Compound & Symmetry & Case & Functional & Substitution energy [eV] \\
\hline
CaRhAl$_5$ & P4/mmm, #123 & $\mathrm{Zr_{Ca}}$ defect, 1/4 substitution & r2SCAN+SOC & -1.67 \\
Al$_6$C$_3$N$_2$ & R$\bar{3}$m, #166 & $\mathrm{F_{N}}$ defect, 1/8 substitution & r2SCAN & 0.30 \\